DFT results

Crystal, Symmetry, System, Method, Magnetization M [μ_B/atom]
hexagonal Sc2Co3Al, P63/mmc, same cell size and shape as Sc2Co3In, DFT (PBEsol), 0.32